Task: estimate the DFT (r2SCAN) result for a (0 1 0)-oriented AgSnCrSe3 surface (Cmcm, #63) (7.2 Å slab).
Answer: surface energy 0.22 J/m²

Q: What does SevenNet-l3i5 (machine-learned potential) give for the (100) surface of SrPd2Si2 (I4/mmm) (8.5 Å film)?
A: The surface energy is 0.79 J/m².